{"compound": "amorphous In-Ga oxide (In:Ga = 1:5)", "system": "O atom (bonded to 3 Ga at 1.85 to 1.91 Å) (the lower in coupling of 2 such), defect-free, quenched sample 5", "method": "HSE06 on r²SCAN geometries", "remark": "such values missed their lab check; a learned potential made the glass", "quadrupole coupling C_Q of ¹⁷O [MHz]": 6.07}
{"compound": "cubic yttrium sesquioxide", "space_group": "Ia-3", "system": "Y-site Ni, charge -2, spin 1/2, on the Y site with 6 O at a mean 2.28 Å, about C1 symmetry, nucleus: O with 1 Ni at 2.06 Å and 3 Y at 2.22 to 2.29 Å, 2.06 Å from the atom with the most spin", "method": "hybrid DFT (HSE06)", "isotropic ¹⁷O hyperfine coupling a [MHz]": -23.2, "axial ¹⁷O hyperfine coupling b (A∥ = a + 2b) [MHz]": -4.26, "quadrupole coupling eQVzz/h of ¹⁷O [MHz]": -2.45, "field-gradient asymmetry η": 0.10, "net spin on the atom (in its Voronoi cell) [electrons]": 0.018, "net s spin on the atom (in its PAW sphere) [electrons]": 0.003}
{"compound": "polar orthorhombic (Pca21) Hf0.5Zr0.5O2 with Sn on 6.25% of the cation sites", "system": "clamped to the polar phase's (001) plane at -2% biaxial strain, in its own lowest orientation, one quasi-random Hf15Zr15Sn2O64 cell", "method": "DFT (LDA)", "remark": "not checked against measurements", "energy relative to the polar Pca21 film [meV per formula unit]": -23.3}
{"compound": "HfF4(100)", "system": "ligand transfer F* + AlCl(CH3)2 → CH3* + AlFCl(CH3), which hands CH3 to a top Hf atom (originally bonded to 6 F; already with 2 CH3 in place of as many F), 1.52 nm² cell", "method": "ωB97M-V//r²SCAN+rVV10", "remark": "not checked against measurements", "adsorption energy before reaction (negative if bound) [eV]": -1.60, "reaction energy (from the separated reactants to the separated products, in the surface's lowest form found) [eV]": 1.13}